Calculated properties

Ti2WIn in P4/mmm (+3% uniaxial strain along [110], other dimensions held) was studied in GGA-PBEsol, where its softest optical mode frequency at q = 0 (negative if unstable) equals 111.1 cm⁻¹.